{"formula": "γ-tellurium(IV) oxide", "sg": "P212121", "case": "Sc interstitial defect (Sc_i)", "xc": "r2SCAN, against HSE06's band edges", "trap depth of the deepest defect level, relative to the nearest band edge [eV]": 1.91}
{"formula": "wurtzite InAs", "sg": "P63mc", "case": "interstitial H", "xc": "a hydrogen-like model (on r2SCAN+rVV10's band mass)", "remark": "a hydrogen-like estimate", "trap depth of the deepest defect level, relative to the nearest band edge [eV]": 0.00, "donor energy level below the bottom of the conduction band [eV]": 0.00}
{"formula": "Freon 116 (C2F6)", "sg": "C2/m", "case": "H interstitial defect (H_i)", "xc": "r2SCAN+rVV10, against HSE06's band edges", "trap depth of the deepest defect level, relative to the nearest band edge [eV]": 4.93, "donor energy level below the bottom of the conduction band [eV]": 7.45, "acceptor level above the VBM [eV]": 6.23, "defect formation energy of interstitial hydrogen in the +1 charge state for E_F at the top of the valence band [eV]": -1.28}
{"formula": "Mg2TeSe", "sg": "R3m", "case": "Se-site As (As_Se)", "xc": "r2SCAN+rVV10, against HSE06's band edges", "trap depth of the deepest defect level, relative to the nearest band edge [eV]": 1.11, "dopant acceptor ionization energy E_A − E_V [eV]": 1.11}